Simulation summary

DFT (r2SCAN) gives La3Mg7Pt4 in #12 an elastic tensor component C11 of 105 GPa, an elastic tensor component C12 of 65.6 GPa, an elastic tensor component C13 of 39.6 GPa, an elastic tensor component C22 of 99.0 GPa, an elastic tensor component C23 of 61.7 GPa and an elastic tensor component C33 of 94.5 GPa.

r2SCAN+rVV10 gives ZrSnO3 in #148 an elastic tensor component C11 of 165 GPa, an elastic tensor component C12 of 55.8 GPa, an elastic tensor component C13 of 12.9 GPa, an elastic tensor component C33 of 24.2 GPa, an elastic tensor component C44 of 9.3 GPa and an elastic tensor component C14 of 1.0 GPa.

DFT (r2SCAN) predicts that Mg2Rh in #139 has an elastic tensor component C11 of 161 GPa, an elastic tensor component C12 of 57.4 GPa, an elastic tensor component C13 of 55.3 GPa, an elastic tensor component C33 of 65.0 GPa, an elastic tensor component C44 of 65.5 GPa and an elastic tensor component C66 of 65.9 GPa.

r2SCAN+rVV10 predicts that Ba3La2YTe6 in C2/m has an elastic tensor component C11 of 76.6 GPa, an elastic tensor component C12 of 22.9 GPa, an elastic tensor component C13 of 36.9 GPa, an elastic tensor component C22 of 76.8 GPa, an elastic tensor component C23 of 36.9 GPa and an elastic tensor component C33 of 67.4 GPa.

DFT (r2SCAN) gives NiIr2InB in P4/mmm an elastic tensor component C11 of 449 GPa, an elastic tensor component C12 of 162 GPa, an elastic tensor component C13 of 128 GPa, an elastic tensor component C33 of 352 GPa, an elastic tensor component C44 of 43.4 GPa and an elastic tensor component C66 of 96.7 GPa.

DFT (r2SCAN) predicts that SrNiIn3 in I4mm has an elastic tensor component C11 of 97.0 GPa, an elastic tensor component C12 of 20.2 GPa, an elastic tensor component C13 of 51.0 GPa, an elastic tensor component C33 of 81.6 GPa, an elastic tensor component C44 of 24.3 GPa and an elastic tensor component C66 of 25.5 GPa.

r2SCAN+rVV10 predicts that BaSr2SbN in #123 has an elastic tensor component C11 of 102 GPa, an elastic tensor component C12 of 28.7 GPa, an elastic tensor component C13 of 17.4 GPa, an elastic tensor component C33 of 102 GPa, an elastic tensor component C44 of 30.5 GPa and an elastic tensor component C66 of 46.4 GPa.

DFT (r2SCAN) predicts that triclinic CuWO4 has an elastic tensor component C45 of 5.6 GPa, an elastic tensor component C46 of 0.9 GPa and an elastic tensor component C56 of -2.5 GPa.

DFT (r2SCAN) predicts that sulvanite-type Cu3VSe4 has an elastic tensor component C11 of 79.2 GPa, an elastic tensor component C12 of 19.7 GPa and an elastic tensor component C44 of 20.1 GPa.

r2SCAN+U gives VW3(PO4)6 in #1 an elastic tensor component C44 of 53.8 GPa, an elastic tensor component C55 of 57.1 GPa, an elastic tensor component C66 of 51.0 GPa, an elastic tensor component C14 of 15.2 GPa, an elastic tensor component C15 of 3.4 GPa and an elastic tensor component C16 of 4.1 GPa.

DFT (r2SCAN) predicts that TaPd5Au2 in #139 has an elastic tensor component C11 of 253 GPa, an elastic tensor component C12 of 157 GPa, an elastic tensor component C13 of 154 GPa, an elastic tensor component C33 of 228 GPa, an elastic tensor component C44 of 58.1 GPa and an elastic tensor component C66 of 88.7 GPa.

DFT (r2SCAN) predicts that Zr2Cu4GaAl in #164 has an elastic tensor component C11 of 238 GPa, an elastic tensor component C12 of 97.4 GPa, an elastic tensor component C13 of 87.9 GPa, an elastic tensor component C33 of 237 GPa, an elastic tensor component C44 of 68.7 GPa and an elastic tensor component C14 of 6.1 GPa.

r2SCAN+rVV10 predicts that BaYAgSe3 in Cmcm has an elastic tensor component C44 of 15.1 GPa, an elastic tensor component C55 of 27.7 GPa and an elastic tensor component C66 of 38.4 GPa.

r2SCAN+U gives BaIn2CrF8 in #2 an elastic tensor component C45 of -6.9 GPa, an elastic tensor component C46 of -6.1 GPa and an elastic tensor component C56 of -5.6 GPa.

DFT (r2SCAN) gives Ca3GaAlSn2 in #44 an elastic tensor component C11 of 112 GPa, an elastic tensor component C12 of 17.6 GPa, an elastic tensor component C13 of 26.4 GPa, an elastic tensor component C22 of 72.5 GPa, an elastic tensor component C23 of 19.5 GPa and an elastic tensor component C33 of 103 GPa.

DFT (r2SCAN) gives Y6SnP2Se3 in #12 an elastic tensor component C11 of 167 GPa, an elastic tensor component C12 of 29.0 GPa, an elastic tensor component C13 of 31.4 GPa, an elastic tensor component C22 of 134 GPa, an elastic tensor component C23 of 65.9 GPa and an elastic tensor component C33 of 133 GPa.